formula	space group	case	functional	result
rhombohedral La2ZnCrO6 (lanthanum zinc chromium oxide)	R-3	(11-20) surface, 5.5 Å thick film	HSEsol	electron affinity (EA) 2.9 eV
tetragonal HfS (hafnium sulfide)	I4_1md	(110) surface, 13.1 Å thick film	r²SCAN+D3(BJ)	surface energy per unit area 2.0 J/m^2